First-principles data

## amorphous InGaZnO4 of low density (5.24 g/cm³), O atom (bonded to 2 Ga and 1 Zn; 2.81 Å from the defect) at interstitial H (charge -1; as H on metal; nearest metals Ga at 1.6 Å, Zn at 3.1 Å, Zn at 3.2 Å, Ga at 3.2 Å and Zn at 3.3 Å)
HSE06 on r²SCAN geometries results
remark: such values missed their lab check; a learned potential made the glass; usually not the lowest form at this charge
¹⁷O NMR quadrupolar coupling parameter C_Q: 5.84 MHz

## diamond cubic Si in Fd-3m, B on Si's site next to Zn on Si's site, in its lowest form at each charge
DD-r²SCAN results
remark: the pair may not be bound
P_min (q = -2, EF at VBM), lowest principal value of the elastic dipole tensor Pij (P > 0 for expansion): -11.0 eV
middle eigenvalue of the elastic dipole tensor, charge state -2, EF at the valence band maximum (positive for lattice expansion): -6.8 eV
maximum eigenvalue of the elastic dipole tensor Pij for q = -2 and EF = E_VBM (positive = expansive): -6.8 eV

## tetragonal (P42/nmc) Hf0.5Zr0.5O2 with Sc on 12.5% of the cation sites and compensating vacancies on 3.12% of the O sites, clamped to the polar phase's (111) plane at 0% biaxial strain, in its own lowest orientation, one quasi-random Hf14Zr14Sc4O62 cell
DFT-PBEsol results
remark: not checked against measurements
computed VBM–CBM gap (counting any defect levels): 4.0 eV

## CuAl2 in I4/mcm, free-standing 1.12 nm thick (101) film, 18 atomic layers, both faces Al-terminated and cut 0.34 Å above the next Cu layer
RPBE on rescaled r²SCAN geometries results
remark: not checked against measurements; partly reconstructed from the ideal cut
per-atom excess energy E_exc vs. bulk (0 K): 0.166 eV/atom
(E − E_bulk)/A at 0 K (A the nominal surface area): 1.00 J/m^2

## splitting of CH3C(CH3)NC(CH3)N* into CH3C(CH3)N* + CH3CN* on the mixed cobalt/silicon-terminated CoSi(100) surface
RPBE//rev-vdW-DF2 results
activation energy (Ea) relative to the adsorbed reactant state: 0.76 eV

## siloxane-bridged α-quartz SiO2(0001) with 3.5 HCl/nm² adsorbed on the bare surface, reaction HCl(g) → HCl(surface, split or whole), 1.44 nm² cell
r²SCAN+rVV10 results
remark: not checked against measurements; a rebuilt layer, which a real surface needn't reach
mean energy of reaction for building up this coverage from zero: -0.75 eV
coverage-averaged reaction energy, 2.8 nm⁻² → this coverage: -1.01 eV

## hydroxylated monoclinic HfO2(-111), with 2.3 terminal OH and 2.3 bridging OH per nm², F atom (bonded to Cl) of intact adsorbed ClF3, coverage 0.76 per nm²
HSE06 ΔSCF on r²SCAN+rVV10 geometries results
remark: its lab check passed, but had no case like this; partly dissociated, with a bond stretched by over 18%; at best metastable, as a reacted form is lower; less sure, as electrons probably drifted into a level that the hole pulls down
BE(F 1s) relative to E_vac of the surface prior to adsorption (single-line experimental calibration): 689.04 eV

## pristine Ru(0001), reaction Hf(NMe2)4 → C8H23HfN4* + H* (by C-H scission; Hf(NMe2)4 = tetrakis(dimethylamido)hafnium) at a full inhibitor layer of hexamethyldisilazane (bound by SiMe3(NHSiMe3) → Si2C6H18N* + ½ H2; 1.9 per nm²), less one molecule per cell,, 1.57 nm² cell, gas at 10 Pa
transition-state theory on r²SCAN+rVV10 results
remark: not checked against measurements; other bonds change too; with estimated vibrations
log10(k_−1/s⁻¹) for the reverse step at 250 °C: 4.3
log10 of the reaction probability at 250 °C: 0.0

## gaseous RuOI, name: iodooxoruthenium
ωB97X-D3(BJ) results
remark: a ground state's spin is unsure
distance between Ru and O: 1.664 Å
distance between Ru and I: 2.525 Å
θ(I–Ru–O): 120 degrees

## monoclinic ZrO2, missing O atom neighboring Al on the Zr site, charge -1, on the O site with 4 Zr at 2.15 to 2.27 Å, atom: Al with 5 O at 1.85 to 2.01 Å, part of the defect
r²SCAN ΔSCF results
remark: such values missed their lab check, which had only other elements
Al 2p XPS chemical shift vs. Al on the Zr site (q = -1): -0.27 eV
initial-state contribution to the Al 2p core-level shift relative to substitutional Al on the Zr site in charge state -1: -0.15 eV
final-state component of the Al 2p CLS (vs. Al_Zr with q = -1): -0.12 eV

## wurtzite GaN in P63mc, Zn interstitial, charge +2
r²SCAN + T-matrix results
remark: not checked against measurements; the defect's scattering is probably a little low; a weak resonance can come from the cell's size
phonon-scattering resonance frequency f_res: 3.1 THz

## gas-phase dissociation InMe(dmae)⁻ → In(dmae) + CH3⁻, dmae: 2-dimethylaminoethoxo
ωB97M-V//ωB97X-D3(BJ) results
remark: not checked against measurements
dissociation energy at 0 K: 2.08 eV